DFT results

Within DD-r²SCAN, interstitial H next to interstitial N in monoclinic HfO2 (P21/c) (net spin 0 μB at charge +2 and 1 μB at charge +1, in a metastable form at charge +2) (remark: a lower electronic state was found; one charge is never the lowest (negative U); one vibration describes it poorly; from an extrapolated curve; such values missed their lab check) is found to have a Huang Rhys factor (charge +1, from the geometry of charge +2) of 150.